compound & space group & system & theory & remark & surface energy γ [J m-2] \\
\hline
karrooite (MgTi$_2$O$_5$) & - & (001)-oriented surface, t$_{film}$ = 15.2 Å & PET-OMAD-S (machine-learned potential) & - & 1.28 \\
MgNi$_2$Ga & Fm-3m, cubic & (110)-oriented surface, t$_{film}$ = 6.2 Å & r2SCAN meta-GGA & - & 1.37 \\
zinc blende CuBr & - & (110)-oriented surface, t$_{film}$ = 4.0 Å & r2SCAN meta-GGA & - & 0.14 \\
YSc4N5 & C2/m & (100) surface, 4.6 Å film & DFT (PBEsol) & - & 3.34 \\
ordered ZnS$_{0.6}$Se$_{0.4}$ & R3m, rhombohedral & (11-20)-oriented surface, t$_{film}$ = 5.9 Å & PET-MAD-S 1.6 (machine-learned potential) & - & 0.50 \\
δ′-NbN & P6$_3$/mmc, hexagonal & (10-10)-oriented surface, t$_{film}$ = 5.1 Å & MACE-MPA-0 (machine-learned potential) & - & 1.82 \\
W$_2$MoGeSi$_5$ & Cm, monoclinic & (010)-oriented surface, t$_{film}$ = 6.8 Å & MACE-MPA-0 (machine-learned potential) & - & 1.86 \\
WGe2 & I4/mmm & (110) surface, 7.0 Å film & DFT (PBEsol) & - & 1.92 \\
ordered MgS$_{0.5}$Te$_{0.5}$ & P3m1, trigonal & (11-20)-oriented surface, t$_{film}$ = 6.4 Å & DFT-LDA & doubtful: it includes the strain energy of another functional's geometry & 0.51 \\
ordered Ga$_{0.4}$Al$_{0.6}$As$_{0.2}$Sb$_{0.8}$ & Imm2, orthorhombic & (100)-oriented surface, t$_{film}$ = 6.5 Å & DFT-LDA & doubtful: it includes the strain energy of another functional's geometry & 0.75 \\
ordered In$_{0.4}$Ga$_{0.4}$Al$_{0.2}$P & R3m, rhombohedral & (11-20)-oriented surface, t$_{film}$ = 6.0 Å & PET-OMAD-S (machine-learned potential) & - & 0.81 \\
HfO2 & P42/nmc & (100) surface, 9.0 Å film & DFT (PBEsol) & doubtful: it includes the strain energy of another functional's geometry & 1.63 \\